Calculated properties

When a C atom (bonded to 2 H, N and C; one of 4 alike) of intact adsorbed SiH2(NEt2)2 on OH-terminated m-HfO$_2$($\bar{1}$11) (terminal OH: 2.3 nm⁻², bridging OH: 2.3 nm⁻²) (surface coverage 0.57 nm⁻²) is calculated with r²SCAN+rVV10, the d(C–H) is 1.09 Å, the d(C–N) is 1.49 Å, the interatomic distance between bonded C atoms is 1.53 Å and the z coordinate relative to the highest non-hydrogen atom of the slab without adsorbate is 1.7 Å.
We ran r²SCAN+rVV10 on a C atom (in C10H10Ni; bonded to H and 2 C, and to C of the surface) of reacted NiCp2 (turned into C11H13Ni (with CH3 from the slab, on Si)) on (101)-oriented α-cristobalite SiO$_2$ with surface concentrations of 2.4 × 10¹⁴ OSi(CH3)3/cm² and 2.4 × 10¹⁴ OH/cm² (surface coverage 0.61 nm⁻²) (remark: one of several forms of this termination; other products may be lower) and found that its d(C–H) is 1.10 Å, its smallest bonded C–C distance is 1.52 Å, its longest C-C bond distance is 1.56 Å, its C–C bond distance to the substrate surface is 1.53 Å and its z coordinate relative to the highest non-hydrogen atom of the slab without adsorbate is 1.3 Å.